NiSi (Pnma), free-standing 1.84 nm thick (010) film, 11 atomic layers, with 3.5 F atoms/nm² adsorbed in an ordered layer on the top face, 300 K, current along [001] | r2SCAN meta-GGA (remark: not checked against measurements) | width-normalized ballistic conductance: 8.71 G₀/nm | ballistic electrical conductance divided by cross-section area: 0.368 ×10¹⁵ S/m² | ballistic conductance per unit area relative to bulk: 0.732 | conductivity relative to bulk at the same constant relaxation time: 0.450 | fraction of the adsorbate-free film's ballistic conductance along the same lattice direction: 0.836
cubic TiN (#225), isolated 0.64 nm thick (100) slab, thickness: 3 atomic layers, top-side adsorbate: ordered F at 5.6 atoms/nm², temperature: 300 K, transport direction: [001] | r2SCAN meta-GGA (remark: not checked against measurements) | conductance per unit width in the ballistic limit (Fermi energy shifted by -0.2 eV): 7.07 G₀/nm | conductance per unit width in the ballistic limit (Fermi energy shifted by -0.1 eV): 6.87 G₀/nm | conductance per unit width in the ballistic limit (Fermi energy shifted by +0.1 eV): 6.94 G₀/nm | conductance per unit width in the ballistic limit (Fermi energy shifted by +0.2 eV): 7.89 G₀/nm
CoSi2 (Fm-3m), free-standing 1.13 nm thick (110) film, 6 atomic layers, with 5 O atoms/nm² adsorbed in an ordered layer on the top face, 300 K, current along [001] | RPBE on rescaled r²SCAN geometries (remark: not checked against measurements) | conductance per unit width in the ballistic limit (Fermi energy shifted by -0.2 eV): 7.31 G₀/nm | conductance per unit width in the ballistic limit (Fermi energy shifted by -0.1 eV): 6.86 G₀/nm | conductance per unit width in the ballistic limit (Fermi energy shifted by +0.1 eV): 6.55 G₀/nm | conductance per unit width in the ballistic limit (Fermi energy shifted by +0.2 eV): 6.04 G₀/nm
cubic AlPt (#198), isolated 1.69 nm thick (111) slab, asymmetric slab of 24 atomic layers, Pt-terminated top surface cut 0.87 Å above the next Al layer, T = 300 K, transport along [1-21] | PBEsol + non-self-consistent spin-orbit coupling on rescaled r²SCAN geometries (remark: not checked against measurements) | conductance per unit width in the ballistic limit (Fermi energy shifted by -0.2 eV): 4.15 G₀/nm | conductance per unit width in the ballistic limit (Fermi energy shifted by -0.1 eV): 4.43 G₀/nm | conductance per unit width in the ballistic limit (Fermi energy shifted by +0.1 eV): 3.94 G₀/nm | conductance per unit width in the ballistic limit (Fermi energy shifted by +0.2 eV): 3.30 G₀/nm
cubic Nb (#229), isolated 1.83 nm thick (100) slab, 11 ML, T = 300 K, I ∥ [001] | PBEsol + non-self-consistent spin-orbit coupling on rescaled r²SCAN geometries (remark: not checked against measurements) | conductance per unit width in the ballistic limit (Fermi energy shifted by -0.2 eV): 36.6 G₀/nm | conductance per unit width in the ballistic limit (Fermi energy shifted by -0.1 eV): 33.9 G₀/nm | conductance per unit width in the ballistic limit (Fermi energy shifted by +0.1 eV): 24.6 G₀/nm | conductance per unit width in the ballistic limit (Fermi energy shifted by +0.2 eV): 22.3 G₀/nm
cubic Ir (#225), isolated 2.32 nm thick (110) slab, 17 ML, T = 300 K, I ∥ [001] | PBEsol + non-self-consistent spin-orbit coupling on rescaled r²SCAN geometries (remark: not checked against measurements) | conductance per unit width in the ballistic limit (Fermi energy shifted by -0.2 eV): 30.2 G₀/nm | conductance per unit width in the ballistic limit (Fermi energy shifted by -0.1 eV): 29.6 G₀/nm | conductance per unit width in the ballistic limit (Fermi energy shifted by +0.1 eV): 31.2 G₀/nm | conductance per unit width in the ballistic limit (Fermi energy shifted by +0.2 eV): 32.0 G₀/nm
Al (Fm-3m), free-standing 0.71 nm thick (110) film, 5 atomic layers, 300 K, current along [1-10] | PBEsol on rescaled r²SCAN geometries (remark: not checked against measurements) | conductance per unit width in the ballistic limit (Fermi energy shifted by -0.2 eV): 12.1 G₀/nm | conductance per unit width in the ballistic limit (Fermi energy shifted by -0.1 eV): 12.1 G₀/nm | conductance per unit width in the ballistic limit (Fermi energy shifted by +0.1 eV): 12.9 G₀/nm | conductance per unit width in the ballistic limit (Fermi energy shifted by +0.2 eV): 13.5 G₀/nm
cubic ScAl3 (#221), isolated 1.88 nm thick (110) slab, 13-atomic-layer slab, Al termination on both surfaces, 300 K, current ∥ [1-10] | RPBE on rescaled r²SCAN geometries (remark: not checked against measurements) | width-normalized ballistic conductance: 10.6 G₀/nm | ballistic electrical conductance divided by cross-section area: 0.430 ×10¹⁵ S/m² | ballistic conductance per unit area relative to bulk: 0.766 | conductivity relative to bulk at the same constant relaxation time: 0.456